Simulation summary

a 4-atom Mg cluster on bare monoclinic HfO2(-111), lowest form found, unreacted with the surface | r2SCAN+rVV10 (remark: this method missed its lab check; the flat form isn't level) | energy per atom relative to the bulk metal: 0.56 eV | binding energy per atom against free atoms (positive if bound): 1.26 eV | energy to split into adsorbed clusters of 2 and 2 atoms: 0.77 eV